## Ca4S3Se (P4/mmm), at 1 GPa
DFT-r2SCAN results
change in volume: -1.616 %

## Mg3ZnCd (Imm2), at 0.5 GPa
rMS-RPBEl results
density of states within about 0.2 eV of the Fermi level: 0.311 states/eV per atom

## Cu2ZnAl2Se5 (Cm)
DFT-r2SCAN results
mean distance from the Al site to its 4 nearest neighbours: 2.413 Å

## Mg$_3$O$_4$Zn (Cmmm, no. 65)
DFT (LDA) results
volume: 9 Å³ per atom